DFT results

transition-state theory on optB88-vdW//r²SCAN+rVV10 run on a-TiO2 with an OH site density of 4.1 sites/nm², reaction O-H* + Ti(NMe2)4 → O-Ti(NMe2)3* + HNMe2 (Ti(NMe2)4 = tetrakis(dimethylamido)titanium) at a full inhibitor layer of (dimethylamino)trimethylsilane (bound by SiMe3(NMe2) + H* → SiC3H9* + C2H7N; 3.4 per nm²), less one molecule per cell,, 10 Pa gas pressure, 1.46 nm² cell (remark: not checked against measurements; one patch of a glass that a learned potential made; with estimated vibrations) finished: log₁₀ of the net reaction rate per surface site (s⁻¹) at 150 °C, side reactions ignored = 4.2, log₁₀ of the net reaction rate per surface site (s⁻¹) at 250 °C, side reactions ignored = 4.2, log₁₀ of the net reaction rate per surface site (s⁻¹) at 350 °C, side reactions ignored = 4.0
HSE06-D3(BJ)//r²SCAN+rVV10 run on Si3N4(0001) (β phase) covered by NH2 at 6.0 per nm² and NH at 6.0 per nm², etch step (*N)Si(OH)3 + H2O(g) → *NH + Si(OH)4(g) (H2O breaking the last Si-N back bond; once the site has reacted with 2 H2O), lateral cell area of 1.50 nm² (remark: not checked against measurements) finished: reactant adsorption energy before reaction (negative means binding) = -0.53 eV, ΔE_rxn (separated reactants → separated products) = 0.02 eV, energy of the adsorbed product state with respect to the separated reactants = -1.22 eV, energy change on desorption of the gaseous product = 1.24 eV